Simulation summary

Task: estimate the r2SCAN+rVV10 result for monoclinic Ag3GaSnO5 [P2_1/c].
Answer: density 7.42 g/cm³, energy above competing phases 37 meV/atom and cohesive energy 4.21 eV/atom

Task: estimate the r²SCAN result for tetragonal CoInSn2 [P4/nmm].
Answer: density 7.93 g/cm³, energy above competing phases 74 meV/atom, cohesive energy 3.34 eV/atom and states at Fermi level 0.64 per eV per atom

Q: What does r²SCAN give for Mo3C2 [P-3m1]?
A: The density is 8.94 g/cm³, the cohesive energy is 6.42 eV/atom and the states at Fermi level is 0.488 per eV per atom.

Q: What does r2SCAN+U give for monoclinic Ga2O3 [C2/c]?
A: The density is 5.94 g/cm³.
When Ga2O3 (corundum, R-3c) is measured, the density is 6.44 g/cm³ (calculated from unit cell).